First-principles data

When gaseous PtCl2(PMe3)⁺ (doublet, cation of: dichloro(trimethylphosphine)platinum) is calculated with ωB97X-D3(BJ), the Pt Hirshfeld charge is 0.44 e, the algebraically smallest Hirshfeld charge of an individual chlorine atom is -0.09 e, the most positive chlorine Hirshfeld atomic charge is -0.08 e, the trimethylphosphine ligand Hirshfeld charge is 0.73 e, the spin population (Hirshfeld) of the platinum atom is 0.56 and the lowest Hirshfeld spin population (Nα − Nβ) on one Cl atom is 0.21.